First-principles data

We ran DD-RSH-CAM on Cd substituting for Al (Cd(Al)) in luzonite Ga0.75Al0.25As (P-43m) (alloy with ordered site occupancies) and found that its shortest Cd–As bond length, q = 0 is 2.57 Å and its displacement of Cd from the lattice site in charge state 0 is 0.03 Å.